Computed values

1. vacancy-compensated Y-doped Pca2₁ ZrO2, Y on 6.25% of cation sites and vacancies on 1.56% of O sites, +1% biaxially strained (111) film, disorder represented by a single Zr30Y2O63 SQS, concerted polarization flip, polar and spacer layers exchanging roles: r2SCAN+rVV10 average relative displacement of anions and cations on polarization reversal 0.500 Å, average effective charge carried by an anion during switching -1.97 e
2. the aqueous cleavage of the Si-O bond of Si(OSiH3)2(OH)-OSiH3 (a cluster model of SiO2) by acetic acid, 3 further explicit waters, etchant at 1 mol/L, associative path: LC-ωPBE-D3(BJ)/SMD//B3LYP-D4 (remark: this method missed its lab check) activation free energy at 25 °C (largest rise from the reactants or any earlier minimum) 80.4 kJ mol⁻¹, log10 of the per-bond transition state theory rate in s⁻¹ at 25 °C in 1 M etchant -1.3
3. gas-phase dissociative ionization e⁻ + Cu(acac)(PH3) → Cu(PH3)⁺ + acac + 2 e⁻, acac: acetylacetonato: PBE0-D3(BJ)//ωB97X-D3(BJ) (remark: not checked against measurements) thermodynamic threshold energy at 0 K 10.05 eV
4. Cu (fcc) sigma-3 (111)[1-10] symmetric tilt grain boundary containing Zr, 0.66 nm² per solute atom: r2SCAN meta-GGA (remark: not checked against measurements) FS segregation energy with the solute in its most stable site on either fracture surface, substitutional site in bulk Cu as zero (negative = bound) -0.38 eV
5. bixbyite Y2O3(111) with 3.1 bridging OH nm⁻², after Cl substitution of 1.0 OH nm⁻², in-plane supercell area: 1.94 nm2: r2SCAN+rVV10 (remark: from a provisional projection) initial mean ICOHP of intact Y–O backbonds, surface Y later bonded to 1 added Cl -3.66 eV, average Y-O back-bond ICOHP after surface modification (unbroken bonds, surface Y with 1 added Cl) -3.72 eV
6. 4H-SiC, Rh-for-Si substitution (RhSi), at the h site of Si, total magnetic moment 0 μ_B for q = +1 and 1 μ_B for q = 0: HISS (remark: such barriers missed their lab check, and real ones can be far lower) electron capture barrier from Marcus theory (initial charge state +1) 1.66 eV, classical barrier for hole capture at charge state 0 (configuration-coordinate diagram) 1.66 eV, Marcus barrier for valence-band hole capture by the 0 charge state 1.34 eV
7. gas-phase electron-impact dissociative ionization e + WCl4 → WCl3⁺ + Cl + 2e: PBE0-D3(BJ)//ωB97X-D3(BJ) (remark: not checked against measurements; a ground state's spin is unsure) thermodynamic threshold energy at 0 K 12.07 eV
8. CsCl-type MgLa, cell and coordinates from the r²SCAN meta-GGA: HSE06 + Boltzmann transport with a constant relaxation time (remark: the same calculation in r2SCAN missed its lab check on Hall coefficients for a constant mean free path) ordinary Hall coefficient for ω_cτ ≪ 1 at 295 K (R_H < 0 for electrons) -1.25 ×10⁻¹⁰ m³/C
9. gaseous SiCl3CH2CHCH2, 10 Pa in a N2 background of 100 Pa: unimolecular rate theory on r2SCAN-D4//PBE0-D3(BJ) (remark: the same calculation in ωB97M-V missed its lab check on main-group rates; faster routes may be missing) log10 of the upper limit to the total single-step unimolecular decomposition rate in s⁻¹ at 100 °C -20.7, log10 of the upper limit to the total single-step unimolecular decomposition rate in s⁻¹ at 200 °C -12.3, log10 of the upper limit to the total single-step unimolecular decomposition rate in s⁻¹ at 300 °C -6.8, log10 of the upper limit to the total single-step unimolecular decomposition rate in s⁻¹ at 400 °C -3.0, temperature where the upper bound to the summed rate of one-step unimolecular decomposition pathways equals 0.01 s⁻¹ 435 °C
10. cyclo[CH2CH2CH2CHCH] adsorbed on Mo/Si-terminated tetragonal MoSi2(110): rev-vdW-DF2 (remark: this method missed its lab check) adsorption energy E_ads (negative = bound) -1.19 eV, formation energy ΔE_f with respect to gaseous CH4 and H2 3.62 eV
11. clean c-TaN(100) substrate, distorted, after N2 adsorption, undissociated, 0.65 molecules/nm²: r2SCAN+rVV10 (remark: the thin slab distorts; the surface is metastable, as it has a lower form) distortion energy of the surface on adsorption 0.96 eV, E(adsorbate in adsorbed geometry) − E(relaxed free adsorbate) 0.68 eV, interaction energy (E_int) of the distorted fragments, adsorbate and surface -2.33 eV, non-local dispersion part of the adsorption energy -0.17 eV, adsorption-induced change in zero-point energy 0.06 eV, highest harmonic wavenumber of the adsorbate 1584 cm⁻¹
12. adsorbate-free TiN(100), ordered monolayer of the carboxylic acid C3H6O2 (R-COOH → RCOO* + ½ H2, R = ethyl), 4.48 molecules/nm², 2 per cell: optB88-vdW on rev-vdW-DF2 geometries (remark: not checked against measurements; noisy by about 0.05 eV) work function Φ of the uncoated substrate 3.19 eV
13. 2H-AlN, Ni interstitial (Ni_i), q = +2, S = 2/2, n_def = 1×10²⁰ cm⁻³, without phonon–carrier scattering, orientational average: PBEsol (partly with r2SCAN force constants) + T-matrix and Boltzmann transport (remark: the same calculation in r2SCAN missed its lab check on dopants that give free carriers; the defect's scattering is probably a little low; leaves out scattering by the defect's spin or reorientation) lattice thermal conductivity (T = 300 K, boundary mean free path Λ_b = 20 nm) 25.9 W/mK, lattice thermal conductivity (T = 300 K, boundary mean free path Λ_b = 100 nm) 51.2 W/mK, lattice thermal conductivity (T = 300 K, boundary mean free path Λ_b = 1000 nm) 86.4 W/mK
14. otherwise clean Ge(001)-2×1, with one P atom as the first atom's partner in its dimer, reaction H* + H* → H2(g) (recombinative desorption) at neighbouring atoms of two dimers in one row (Ge-H and Ge-H), 2.56 nm² cell: transition-state theory on HSE06-D3(BJ)//r2SCAN+rVV10 (remark: r2SCAN+rVV10 missed its lab check on barriers) log10(k/s⁻¹) at 300 °C -1.1, log10(k/s⁻¹) at 400 °C 1.1, log10(k/s⁻¹) at 500 °C 2.7
15. C2H2 adsorbed on Si-terminated NbSi2(10-12): rev-vdW-DF2 (remark: this method missed its lab check on binding energies) harmonic Gibbs free energy of adsorption at 10 Pa and 200 °C -1.39 eV, harmonic Gibbs free energy of adsorption at 10 Pa and 300 °C -1.13 eV, harmonic Gibbs free energy of adsorption at 10 Pa and 400 °C -0.87 eV
16. Y-doped layered hexagonal Al0.83Sc0.17N (8.33% of cation sites, layers held flat), zero stress, one Al36Sc8Y4N48 special quasirandom structure (SQS): DFT-LDA (remark: not checked against measurements) energy referenced to the wurtzite polymorph 107.6 meV per formula unit